First-principles data

## AlH₂(CH₃) on the Al/Co-terminated (110) surface of CoAl
rev-vdW-DF2 results
shortest bond from adsorbate Al to surface Co: 2.35 Å
shortest bond from adsorbate Al to surface Al: 2.81 Å
shortest bond from adsorbate H to surface Co: 1.53 Å
Al-C bond length within the adsorbate: 1.95 Å
C-H bond length within the adsorbate: 1.10 Å
longest Al-H bond length within the adsorbate: 2.02 Å